We ran PBEsol on Li3BrICl (Cc) (-1.5% biaxial strain in the (100) plane) and found that its strain energy per atom is 1.292 meV per atom and its ⟨σ_∥⟩ (tension positive) is -0.559 GPa.

When Ta2NbWRu2 (#65) is calculated with r2SCAN, the first-shell Ta bond distance (max.) is 2.746 Å.

When TaHf2Mo3Al2 (#5) is calculated with PBEsol, the density of electronic states g(E) within roughly 0.2 eV on either side of the Fermi level is 1.094 states/eV per atom, the Hill shear modulus is 58.16 GPa, the VRH-averaged elastic modulus E is 157.1 GPa, the polycrystalline Poisson's ratio ν (Hill average) is 0.350, the polycrystalline longitudinal sound velocity is 4.814 km s⁻¹ and the v_t (polycrystal) is 2.310 km s⁻¹.

When CaZn2AlSi (#44) is calculated with PET-OMat-S (machine-learned potential), the V/N is 18.7 A^3/atom.

We ran PET-OMat-S (machine-learned potential) on Cd2MgZn3Te6 (P1) and found that its V/N is 32.5 A^3/atom.

We ran HSE06 on Pd2Si3 (P63/mmc) (+2.4% uniaxial strain along [0001]) and found that its theoretical energy gap is 0.00 eV.

We ran PET-OMAD-S (machine-learned potential) on CaMg3C8 (Immm) and found that its V/N is 13.7 A^3/atom.

We ran PBEsol on MgCdSeTe (#160) and found that its effective mass of electrons is 0.12 m_e.

We ran r2SCAN on Ti2Si2O7 (#12) (remark: doubtful: it relaxed to a cell whose proportions differ from the given one's by over 8%) and found that its ΔE_f is -3.05 eV/atom.

When Nb3Ge5As (#5) is calculated with r2SCAN, the density of electronic states g(E) within roughly 0.2 eV on either side of the Fermi level is 0.318 states/eV per atom.

We ran HSE06 on CuAu2Zn (#123) (remark: without LO-TO splitting) and found that its top zone-centre optical mode is 170 1/cm.

When Zr3Te2Se (R32) is calculated with r2SCAN+rVV10, the theoretical energy gap is 0.00 eV.

We ran r2SCAN+D3(BJ) on TaSn3S4Se4 (#156) and found that its ΔE_f is -0.39 eV/atom.

When TaIrRhIn (#119) is calculated with HSE12s, the density of electronic states g(E) within roughly 0.2 eV on either side of the Fermi level is 0.080 states/eV per atom.

We ran HSE06 on Cd2AsI (#122) (under an applied pressure of 2 GPa) and found that its theoretical energy gap is 1.56 eV.

We ran r2SCAN on TlGa3Al2P6 (P3m1) (remark: without LO-TO splitting) and found that its top zone-centre optical mode is 459 1/cm.

We ran HLE17 on Ca2MnI6 (#162) and found that its theoretical energy gap is 2.74 eV.

We ran r2SCAN on BeHgMg2Te4 (#160) and found that its direction-averaged hole mass m_h (harmonic mean) is 0.281 m_e.

We ran PBEsol on Ba2SrCu3O6 (#12) and found that its density of electronic states g(E) within roughly 0.4 eV on either side of the Fermi level is 0.276 states/eV per atom, its Hill shear modulus is 63.02 GPa, its VRH-averaged elastic modulus E is 159.7 GPa, its Γ-point frequency of the computational cell's topmost phonon branch is 465.3 1/cm, its mixing enthalpy with respect to P4/mmm SrCuO2 and P4/mmm BaCuO2 is 10.17 meV per atom and its polycrystalline Poisson's ratio ν (Hill average) is 0.267.

We ran r2SCAN on AuGa2 (#72) and found that its theoretical energy gap is 0.00 eV. In experiments on AuGa2 (CaF2 type, Fm-3m), the band gap is 0 eV (a metal, no gap).

We ran optPBE-vdW on VMn3Sn2C2 (#156) and found that its ΔE_f is -0.09 eV/atom.

When TaNiCo4 (#216) is calculated with PBEsol, the frequency of the lowest Γ-point optical mode (negative values denote imaginary frequencies) is 85.33 1/cm.

When YNiAgZn (#160) is calculated with SevenNet-l3i5 (machine-learned potential), the frequency of the lowest Γ-point optical mode (negative values denote imaginary frequencies) is 93.88 1/cm.

We ran PBEsol on HgZn3S3Se (#156) and found that its V/N is 21.4 A^3/atom.